DFT results

silanol-terminated SiO<sub>2</sub>(101) in the α-cristobalite structure, α<sub>OH</sub> = 4.9 OH/nm² (single silanols only), reaction O-Zr(NMe2)3* + H2O + H2O → O-Zr(NMe2)2(OH)* + HNMe2 + H2O (co-reactant's ligand exchange; following O-H* + Zr(NMe2)4 → O-Zr(NMe2)3* + HNMe2; the grafted Zr is bonded to one O and one OH of the surface), lateral cell area of 1.63 nm²; r²SCAN+rVV10 (remark: not checked against measurements); pre-reaction co-adsorption energy of both molecules, negative for binding -1.36 eV; E<sub>rxn</sub> (separated products vs. separated reactants) -0.60 eV; E<sub>rxn</sub> with the gaseous product still adsorbed, relative to the separated reactants -1.76 eV; total desorption energy of the two gaseous products 1.16 eV